We ran r2SCAN shifted to the HSE06 gap on CuTi(PO4)2 (P21/m) and found that its refractive index at 589 nm (along a) is 1.81, its refractive index at 589 nm (at 18° from c) is 1.87 and its refractive index at 589 nm (at 18° from b) is 1.88.